Calculated properties

Mg2Rh3Al5 (space group R-3m)
functional: r2SCAN
density: 5.66 g/cm³
energy above competing phases: 106 meV/atom
cohesive energy: 4.43 eV/atom
states at Fermi level: 0.26 per eV per atom

Ni5Ga2Te2 (space group P-3m1)
functional: r2SCAN
density: 7.83 g/cm³
energy above competing phases: 31 meV/atom
cohesive energy: 4.01 eV/atom
states at Fermi level: 0.63 per eV per atom